formula & space group & functional & remark & excess enthalpy over a mechanical mixture of Cm Cd2Zn3S3Te2 and Cm Hg2Zn3S3Te2 [meV per atom] \\
\hline
Cd1 Hg1 S3 Te2 Zn3 & Cm, no. 8 & mBEEF & doubtful: it includes the strain energy of another functional's geometry & 0.564 \\